First-principles data

When the Ga_Mg defect in karrooite (magnesium dititanate) (25% Ga) is calculated with SOGGA11 (remark: doubtful), the net spin magnetisation per cell is 0.311 Bohr magnetons and the largest atomic spin magnetic moment is 0.046 Bohr magnetons.
When an In₅PAs₃Sb(1 0 0) slab (#44) (8.7 Å film) is calculated with r2SCAN meta-GGA, the calculated electronic band gap is 0.97 eV.
When the Pt_Fe defect (site 2 of 3) in Ti₂Fe₃Ge₂ (#160) (1 in 12) is calculated with r2SCAN meta-GGA (remark: doubtful), the DOS within ~0.4 eV of E_F is 0.554 states/eV per atom, the spin polarisation of the electronic states near the Fermi level is -29.71 %, the net spin magnetisation per cell is 5.762 Bohr magnetons and the largest atomic spin magnetic moment is 2.087 Bohr magnetons.
When the neutral Zn_Zr defect (next to 1 Hf, 12 Zn and 3 Zr) in HfZr₂NbZn₈ (#8) (36-atom cell) is calculated with r2SCAN meta-GGA, the mean radial displacement of the defect's first coordination shell (positive outward) is -0.001 Å and the maximum atomic displacement in the host lattice is 0.149 Å.
We ran HSE06 hybrid DFT on a neutral Sr-on-Ca antisite (site 2 of 2) in SrCa2YSe4 (P2/m) (32-atom cell, from the pure elements) (remark: doubtful: it includes the strain energy of another functional's geometry) and found that its defect formation enthalpy ΔH_f is 0.13 eV.
When the neutral V_Se defect (next to 3 Cu and 1 Ti) in TiCu₆GeSe₈ (#119) (32-atom cell, from the pure elements) is calculated with DFT (PBEsol), the defect formation enthalpy ΔH_f is 2.19 eV.
When a GdAl₂Si₂(112̄0) slab (#164) (8.3 Å film) is calculated with r2SCAN+SOC, the vacuum work function is 4.06 eV.
We ran r2SCAN meta-GGA on the Mg_Ir defect in NbIr₃ (#221) (8.33% Mg) and found that its unit cell dimension a is 3.914 Å, its average nearest-neighbor distance at the 12-coordinate dopant site is 2.799 Å and its lattice volume change on a per-atom basis is 1.093 %.
When the Sc_Y defect in Y₃Rh₂NiIn₃ (#157) (1 in 9) is calculated with DFT (PBEsol), the ΔE_sub is 0.23 eV.
When the Br_Se defect in Cu₃NbSeTe₃ (#160) (1 in 4) is calculated with DFT (PBEsol), the calculated max. energy gap near E_F is 0.744 eV and the calculated E_gap (HOMO-LUMO) is 0.000 eV.
We ran HSE06 hybrid DFT on the Na_Mg defect in Mg₂Cd₃Se₂Te₃ (#119) (1 in 6) and found that its calculated max. energy gap near E_F is 1.700 eV and its calculated E_gap (HOMO-LUMO) is 0.000 eV.
When the neutral Si_Ni defect (next to 12 Ni, 1 Si and 1 Y) in YNi₁₁Si (#12) (26-atom cell) is calculated with HSEsol, the DOS within ~0.4 eV of E_F is 0.296 states/eV per atom, the spin polarisation of the electronic states near the Fermi level is -7.52 %, the net spin magnetisation per cell is 13.06 Bohr magnetons and the largest atomic spin magnetic moment is 0.972 Bohr magnetons.
When a Ti₅Nb(1 1 0) slab (#38) (7.8 Å film) is calculated with HSE06 hybrid DFT (remark: doubtful: it includes the strain energy of another functional's geometry), the surface energy per unit area is 2.04 J/m².
We ran rVV10 on an atomically thin sheet of Y₂CBr₂ (#166) (2 layers) (remark: doubtful) and found that its harmonic average of the effective mass of holes over crystal directions is 0.766 mₑ.
When Mg4As7P (P1) is calculated with MACE-MPA-0 (machine-learned potential), the G_Hill is 15.10 GPa, the modulus of elasticity (Hill average) is 41.37 GPa, the ω_max(Γ) of the simulation cell is 319.4 cm⁻¹, the ΔE_mix vs. Pna21 MgP₂ and Pna21 MgAs₂ is 9.239 meV atom⁻¹, the Voigt-Reuss-Hill Poisson ratio ν_VRH is 0.370 and the speed of sound (longitudinal, polycrystalline) is 4.671 km/s.
We ran SevenNet-l3i5 (machine-learned potential) on Pb2RuBiO6 (P21/c) (remark: not the ground state) and found that its formation enthalpy is -1.05 eV per atom.
We ran r2SCAN meta-GGA on a neutral Ni vacancy in VNi2Ga (P63/mmc) (32-atom cell, from the pure elements) (remark: doubtful: the cells may be in different spin or electronic states, so their differences needn't come from the stated change) and found that its defect formation enthalpy ΔH_f is 1.24 eV.
When a Sc₆PtSe₅(0 1 0) slab (#12) (17.2 Å film) is calculated with EV93, the vacuum work function is 2.63 eV.
We ran DFT-LDA on the neutral V_Se defect (site 2 of 2) in Bi₃AsSe₂ (#15) (36-atom cell) and found that its DOS within ~0.4 eV of E_F is 0.402 states/eV per atom.
As measured, bulk Ti3Al (P63/mmc) has a band gap of 0 eV (metallic, no gap). When the (10-11) surface of Ti3Al (P63/mmc) (6.7 Å film) is calculated with HSE06 hybrid DFT, the calculated electronic band gap is 0.00 eV.
We ran WC on a FePd₃Cu(0 0 1) slab (#63) (7.7 Å film) and found that its net magnetic moment μ is 0.83 μB/atom.
When Sr₃Zn₆Al₃SiGe₂ (#5) is calculated with DFT (PBEsol), the atomic volume is 19.5 A^3/atom.
When a WPd₅Cu₄(1 1 0) slab (#123) (7.9 Å film) is calculated with SG4 (remark: doubtful: it includes the strain energy of another functional's geometry), the surface energy per unit area is 2.08 J/m².
We ran DFT-LDA on a V₈Co(1 1 0) slab (#139) (6.2 Å film) and found that its vacuum work function is 5.25 eV.
When ZrSnSe₄ (#12) is calculated with rev-vdW-DF2, the DOS within ~0.2 eV of E_F is 0.302 states/eV per atom.
We ran r2SCAN meta-GGA on TiCuAl (#107) and found that its unit cell dimension a is 2.845 Å and its lattice parameter c is 10.58 Å.
When a ZrIn₂Ga(1 0 0) slab (#139) (8.2 Å film) is calculated with r2SCAN meta-GGA, the average nearest-neighbor distance ⟨d_NN⟩ is 2.916 Å, the vertical distance between the film's topmost and bottommost nuclei is 6.553 Å and the shortest interatomic distance is 2.820 Å.
We ran N12 on the Cd_Na defect (site 1 of 2) in weberite-type Na₂NiGaF₇ (1 in 8) (remark: not the ground state; doubtful: the moment doesn't fit the electron count, so bands are partly filled on this k-mesh) and found that its net spin magnetisation per cell is 7.549 Bohr magnetons and its largest atomic spin magnetic moment is 1.603 Bohr magnetons.
We ran r2SCAN+rVV10 on the In_Zn defect in NiZnAs (#216) (1 in 8) and found that its ΔE_sub is 0.31 eV.
When Pt₅Ag₃ (#65) is calculated with BEEF-vdW, the DOS within ~0.4 eV of E_F is 0.828 states/eV per atom.
When a Rb₄Hg₂O(0 1 0) slab (#12) (8.5 Å film) is calculated with r2SCAN meta-GGA, the average nearest-neighbor distance ⟨d_NN⟩ is 2.675 Å, the vertical distance between the film's topmost and bottommost nuclei is 7.111 Å and the shortest interatomic distance is 2.513 Å.
We ran r2SCAN meta-GGA on the neutral Snᵢ defect in PdNi₂Sn₄ (#166) (28-atom cell) and found that its DOS within ~0.4 eV of E_F is 0.334 states/eV per atom.